Calculated properties

Al3Cu [Pm-3m, no. 221]; DFT-r2SCAN (remark: doubtful: it includes the strain energy of another functional's geometry); alloy formation energy referenced to the Fm-3m phases of copper and aluminum -37.02 meV/atom